ordered Hf0.5Zr0.5O2 in #7, complex of carbon on the oxygen site and scandium on the hafnium site, polar orthorhombic phase, Hf and Zr in alternate (001) planes, charge -1, at a 3-fold site of O, C1 symmetry, atom: the defect's C, with 1 O, 2 Zr, 1 Hf and 1 Sc as neighbours
functional: DFT-r2SCAN
on-site IFC along the stiffest principal axis (rest of the lattice fixed): 22.5 eV/Å²
second-largest eigenvalue of the single-atom Hessian (all other atoms frozen): 18.0 eV/Å²
on-site force constant along the softest direction (all other atoms fixed): 10.5 eV/Å²

zinc-blende gallium(III) arsenide, complex of an arsenic-on-gallium antisite defect and beryllium on the gallium site, charge +1, Cs symmetry, atom: the defect's Be, with 4 As as neighbours
functional: DFT-r2SCAN
on-site IFC along the stiffest principal axis (rest of the lattice fixed): 7.66 eV/Å²
second-largest eigenvalue of the single-atom Hessian (all other atoms frozen): 7.11 eV/Å²
on-site force constant along the softest direction (all other atoms fixed): 5.48 eV/Å²

hexagonal La2O3 in P-3m1, Si on La's site next to interstitial H, charge 0, Cs symmetry, atom: the defect's H, with 5 La and 7 O as neighbours
functional: DFT-r2SCAN
on-site IFC along the stiffest principal axis (rest of the lattice fixed): 4.43 eV/Å²
second-largest eigenvalue of the single-atom Hessian (all other atoms frozen): 2.93 eV/Å²
on-site force constant along the softest direction (all other atoms fixed): 2.19 eV/Å²
H − D isotopic difference in harmonic zero-point vibrational energy (ZPVE): 49 meV

anatase (titania), complex of yttrium on the titanium site and a hydrogen interstitial defect, charge 0, C1 but nearly Cs symmetry, atom: the defect's H, with 1 O as neighbours
functional: DFT-r2SCAN
on-site IFC along the stiffest principal axis (rest of the lattice fixed): 46.2 eV/Å²
second-largest eigenvalue of the single-atom Hessian (all other atoms frozen): 3.02 eV/Å²
on-site force constant along the softest direction (all other atoms fixed): 1.58 eV/Å²
H − D isotopic difference in harmonic zero-point vibrational energy (ZPVE): 90 meV

MgO in Fm-3m, B on Mg's site next to Sc on Mg's site, charge +2, Cs symmetry, atom: the defect's B, with 3 O and 3 Mg as neighbours
functional: DFT-r2SCAN
on-site IFC along the stiffest principal axis (rest of the lattice fixed): 41.3 eV/Å²
second-largest eigenvalue of the single-atom Hessian (all other atoms frozen): 40.8 eV/Å²
on-site force constant along the softest direction (all other atoms fixed): 17.3 eV/Å²

4H-SiC in P63mc, O on C's site next to O on C's site, 4H polytype, charge -1, C1 symmetry, atom: the defect's O with the longer distance to its nearest Si, with 3 Si as neighbours
functional: DFT-r2SCAN
on-site IFC along the stiffest principal axis (rest of the lattice fixed): 24.3 eV/Å²
second-largest eigenvalue of the single-atom Hessian (all other atoms frozen): 15.2 eV/Å²
on-site force constant along the softest direction (all other atoms fixed): 8.81 eV/Å²

wurtzite GaN in P63mc, P on N's site next to a vacancy of N, charge +1, C1 symmetry, atom: the defect's P, with 4 Ga as neighbours
functional: DFT-r2SCAN
on-site IFC along the stiffest principal axis (rest of the lattice fixed): 22.2 eV/Å²
second-largest eigenvalue of the single-atom Hessian (all other atoms frozen): 21.5 eV/Å²
on-site force constant along the softest direction (all other atoms fixed): 18.9 eV/Å²

corundum (aluminum oxide), complex of carbon on the oxygen site and gallium on the aluminum site, charge 0, C1 symmetry, atom: the defect's C, with 1 Ga and 3 Al as neighbours
functional: DFT-r2SCAN
on-site IFC along the stiffest principal axis (rest of the lattice fixed): 31.5 eV/Å²
second-largest eigenvalue of the single-atom Hessian (all other atoms frozen): 16.2 eV/Å²
on-site force constant along the softest direction (all other atoms fixed): 6.68 eV/Å²

α-germanium, complex of substitutional carbon and a fluorine interstitial defect, at the measured lattice, charge -1, C2v symmetry, atom: the defect's C, with 4 Ge as neighbours
functional: DFT-r2SCAN
remark: the cell may be too small
on-site IFC along the stiffest principal axis (rest of the lattice fixed): 12.8 eV/Å²
second-largest eigenvalue of the single-atom Hessian (all other atoms frozen): 11.5 eV/Å²
on-site force constant along the softest direction (all other atoms fixed): 10.2 eV/Å²

wurtzite ZnO in P63mc, P on O's site, charge 0, Cs symmetry, atom: the defect's P, with 4 Zn as neighbours
functional: DFT-r2SCAN
remark: may depend on the cell's size and k-points
on-site IFC along the stiffest principal axis (rest of the lattice fixed): 12.5 eV/Å²
second-largest eigenvalue of the single-atom Hessian (all other atoms frozen): 12.1 eV/Å²
on-site force constant along the softest direction (all other atoms fixed): 11.5 eV/Å²

bixbyite yttria, complex of aluminum on the yttrium site and fluorine on the oxygen site, charge +1, C1 symmetry, atom: the defect's F, with 3 Y and 2 O as neighbours
functional: DFT-r2SCAN
on-site IFC along the stiffest principal axis (rest of the lattice fixed): 11.6 eV/Å²
second-largest eigenvalue of the single-atom Hessian (all other atoms frozen): 5.88 eV/Å²
on-site force constant along the softest direction (all other atoms fixed): 2.87 eV/Å²

hafnia in #29, silicon on the hafnium site, charge -1, C1 symmetry, atom: the defect's Si, with 3 O as neighbours
functional: DFT-r2SCAN
on-site IFC along the stiffest principal axis (rest of the lattice fixed): 30.0 eV/Å²
second-largest eigenvalue of the single-atom Hessian (all other atoms frozen): 24.9 eV/Å²
on-site force constant along the softest direction (all other atoms fixed): 18.3 eV/Å²